First-principles data

compound, space group, case, theory, remark, result
SrZnSn, P63/mmc, -, DFT-r2SCAN, -, ε_2^inter(3 eV) 12; ε_2^inter(5 eV) 6.3
La2PdCuGe2, P-6m2, -, DFT-r2SCAN, -, electric field gradient V_zz at La -4.09 ×10²¹ V/m²; (V_xx − V_yy)/V_zz at the La site 0.00; absolute value of eQV_zz/h at the lanthanum nucleus 20.4 MHz; La NQR frequency ν_NQR (highest line) 4.37 MHz; electric field gradient V_zz at Pd 11.9 ×10²¹ V/m²; (V_xx − V_yy)/V_zz at the Pd site 0.00
HfPd12Al3, P4/mmm, -, DFT-r2SCAN, -, electron occupation of the 5d subshell per hafnium atom 2.7; occupied Hf 5d band center relative to the Fermi level -3.12 eV; electron occupation of the 4d subshell per palladium atom 9.3; occupied Pd 4d band center relative to the Fermi level -2.88 eV; electron occupation of the 3p subshell per aluminum atom 1.9; occupied Al 3p band center relative to the Fermi level -3.88 eV
Rb2MgO2, Ibam, -, DFT-HSE06, -, theoretical minimum direct band gap 4.38 eV; theoretical band gap with SOC 3.98 eV
Ca2Pt4ZnSn3, P-4m2, 119Sn Mössbauer spectrum, DFT-r2SCAN, -, average isomer shift relative to CaSnO3 or SnO2 1.61 mm/s
Fr4HfTe4, I-42m, -, r2SCAN+rVV10, -, formation enthalpy -1.20 eV/atom
EuZn2Sn2, P21/m, -, DFT-r2SCAN, -, DOS at the Fermi level 0.19 per eV per atom
Ca4MgIr, C2/c, -, DFT-r2SCAN, elastically unstable, volumetric mass density 3.33 g/cm^3
Ba4Au3S, Pm, -, DFT-r2SCAN, -, average volume of barium atoms by Bader partitioning 29.8 Å3; average volume of gold atoms by Bader partitioning 39.2 Å3; average volume of sulfur atoms by Bader partitioning 37.2 Å3
Ca4Mn2O7, Cmce, -, r2SCAN+U, -, m_e*[001] 13 m_0; b-axis electron effective mass 32 m_0
NiVO4, C2/m, -, r2SCAN+U, -, 44 component of the elastic stiffness tensor in Voigt notation 45.5 GPa; 55 component of the elastic stiffness tensor in Voigt notation 58.0 GPa; 66 component of the elastic stiffness tensor in Voigt notation 62.9 GPa; 15 component of the elastic stiffness tensor in Voigt notation 3.5 GPa; 25 component of the elastic stiffness tensor in Voigt notation -7.8 GPa; 35 component of the elastic stiffness tensor in Voigt notation 0.1 GPa
Sc2CoAs, Amm2, -, DFT-r2SCAN, -, average volume of scandium atoms by Bader partitioning 11.6 Å3; average volume of cobalt atoms by Bader partitioning 22.3 Å3; average volume of arsenic atoms by Bader partitioning 25.3 Å3